ordered Hf0.25Zr0.5Ti0.25O2 (C2/m, #12), neutral titanium-on-zirconium antisite, periodic cell with 36 atoms by AM05 => calculated max. energy gap near E_F 2.616 eV, calculated electronic gap between occupied and empty levels 2.616 eV
ordered GaTe0.5S0.5 (P-3m1, #164), atomically thin sheet, 4 ML by rev-vdW-DF2 => cleavage energy E_cl 0.25 J m-2
C4 Hf5 N1 (C2/m, #12), molybdenum substitutional on hafnium (site 1 of 3), 1/15 substitution by optB88-vdW => density of states within about 0.4 eV of the Fermi energy 0.205 states/eV per atom
As1 Au1 C2 Mn4 (P-6m2, #187) by PBEsol+DMFT => maximum PM-phase persistent d-shell moment 2.456 Bohr magnetons, largest instantaneous d-shell magnetic moment 2.914 Bohr magnetons
Ru4Co9Cu (P3m1), Au substituting for Ru (site 4 of 4), 25% Au by DFT (LDA) (remark: doubtful) => density of states within about 0.4 eV of the Fermi energy 1.133 states/eV per atom, spin polarisation in the vicinity of the Fermi level -29.61 %, total spin moment per cell 9.848 Bohr magnetons, maximum site-projected spin moment 1.733 Bohr magnetons
Ag1 Mo7 (P4/mmm, #123), neutral molybdenum vacancy (site 3 of 3), periodic cell with 32 atoms by DFT-r2SCAN => mean outward relaxation of the nearest neighbours around the defect -0.001 Å, largest atomic shift in the host crystal 0.056 Å
Sb1 Se2, neutral antimony-on-selenium antisite in a sheet, periodic cell with 48 atoms by DFT-r2SCAN (remark: doubtful) => work function φ 5.31 eV
(001)-oriented Si6 V1 W2 surface (C222, #21), 6.4-Å-thick slab by DFT-PBEsol => density of states within about 0.2 eV of the Fermi energy 0.628 states/eV per atom